* Ni2RuPtAl4 [R-3m]: r²SCAN interband ε2 (3 eV) 9.4, interband ε2 (5 eV) 6.7
* LaMgPt2Zn2 [P-3m1]: r²SCAN interband ε2 (3 eV) 13, interband ε2 (5 eV) 6.4
* Ca2Mg3Rh [R-3m]: r²SCAN interband ε2 (0.5 eV) 57, interband ε2 (0.75 eV) 55, interband ε2 (1 eV) 41, interband ε2 (1.25 eV) 27, interband ε2 (1.5 eV) 21, interband ε2 (2 eV) 15
* Y3Ni4Sn4 [Immm]: r²SCAN interband ε2 (0.5 eV) 73, interband ε2 (0.75 eV) 47, interband ε2 (1 eV) 24, interband ε2 (1.25 eV) 16, interband ε2 (1.5 eV) 14, interband ε2 (2 eV) 11
* Ca5Ni3 [I4/mcm]: r²SCAN interband ε2 (0.5 eV) 65, interband ε2 (0.75 eV) 42, interband ε2 (1 eV) 30, interband ε2 (1.25 eV) 23, interband ε2 (1.5 eV) 21, interband ε2 (2 eV) 14
* CuAg4Ga7 [P-3m1]: r²SCAN interband ε2 (0.5 eV) 145, interband ε2 (0.75 eV) 88, interband ε2 (1 eV) 52, interband ε2 (1.25 eV) 30, interband ε2 (1.5 eV) 24, interband ε2 (2 eV) 21
* Mg4AgGa5 [P4/mmm]: r²SCAN interband ε2 (3 eV) 11, interband ε2 (5 eV) 2.5
* NiCo3Te8 [R-3m]: r²SCAN+rVV10 interband ε2 (3 eV) 9.5, interband ε2 (5 eV) 7.9